Within r2SCAN meta-GGA, MnCd2In4Pb2 [P-1] is found to have a magnetic moment of 0.00 μB/atom. antiperovskite Sr3BiN was studied in r2SCAN meta-GGA, where its magnetic moment equals 0.00 μB/atom. Within GGA-PBEsol, ZrNb3Zn [P4mm] is found to have a magnetic moment of 0.00 μB/atom. Within r2SCAN meta-GGA, CaPt3O7 [R-3] is found to have a magnetic moment of 0.00 μB/atom. Within r2SCAN meta-GGA, Ti8O5N3F8 [Pmmm] is found to have a magnetic moment of 0.00 μB/atom. honeycomb-ordered Na3Ni2SbO6 was studied in r²SCAN+U, where its magnetic moment equals 0.00 μB/atom. PtTe [P6_3/mmc] was studied in GGA-PBEsol, where its magnetic moment equals 0.00 μB/atom. Within r2SCAN meta-GGA, Ni2GaO4 [Imma] (remark: the magnetic order is undecided) is found to have a magnetic moment of 0.14 μB/atom. Within r²SCAN+rVV10, MgCoGa2 [I4/mmm] (remark: the magnetic order is undecided) is found to have a magnetic moment of 0.00 μB/atom. CuBe4Al [F-43m] was studied in r2SCAN meta-GGA, where its magnetic moment equals 0.00 μB/atom. Within r2SCAN meta-GGA, Hf6Co2O [C2/m] is found to have a magnetic moment of 0.00 μB/atom. BeMnO2 [I-42d] was studied in r²SCAN+U, where its magnetic moment equals 0.00 μB/atom. TiV6O8F6 [C2/m] was studied in r2SCAN meta-GGA (remark: the magnetic order is undecided), where its magnetic moment equals 0.57 μB/atom. Li4Ti4O7N [Pmm2] was studied in r2SCAN meta-GGA, where its magnetic moment equals 0.04 μB/atom. Within r2SCAN meta-GGA, SrMg3Te4 [P3m1] is found to have a magnetic moment of 0.00 μB/atom. NiBe3 [Immm] was studied in r2SCAN meta-GGA, where its magnetic moment equals 0.00 μB/atom. Within HSE06 hybrid DFT, NaLuO2 [R-3m] is found to have a magnetic moment of 0.00 μB/atom. Within r2SCAN meta-GGA, ordered Ga0.5Al0.5P [Pna2_1] is found to have a magnetic moment of 0.00 μB/atom. Within r2SCAN meta-GGA, Co5Pt [P-62m] is found to have a magnetic moment of 1.59 μB/atom. Nb5PS4 [P-6m2] was studied in r2SCAN meta-GGA, where its magnetic moment equals 0.00 μB/atom. LiAlW2Si3N8 [Cm] was studied in r2SCAN meta-GGA, where its magnetic moment equals 0.00 μB/atom. U8NbMo2Tc [Pmmm] was studied in r²SCAN+rVV10, where its magnetic moment equals 0.00 μB/atom. Within r2SCAN meta-GGA, terbium metaborate [P1] (remark: 4f moments left out) is found to have a magnetic moment of 0.00 μB/atom. Within HSE06 hybrid DFT, Rb3As4OCl6F7 [P1] is found to have a magnetic moment of 0.00 μB/atom. TlBaMg3V3O12 [C2/c] was studied in r2SCAN meta-GGA, where its magnetic moment equals 0.00 μB/atom. Within r2SCAN meta-GGA, BaCeP2 [R-3m] is found to have a magnetic moment of 0.00 μB/atom. Within r2SCAN meta-GGA, V4C2P [Cmcm] is found to have a magnetic moment of 0.00 μB/atom. PuB2 [P6/mmm] was studied in r2SCAN meta-GGA, where its magnetic moment equals 0.00 μB/atom. Within r2SCAN meta-GGA, Pb2Cu3InO7 [Pmmm] is found to have a magnetic moment of 0.00 μB/atom. Within GGA-PBEsol, KTlSc4Te8 [C2/m] is found to have a magnetic moment of 0.00 μB/atom. antiperovskite Co3CuN was studied in OFR2, where its magnetic moment equals 0.90 μB/atom. Na4Li8Sn3P [Pm-3m] was studied in r2SCAN meta-GGA, where its magnetic moment equals 0.00 μB/atom.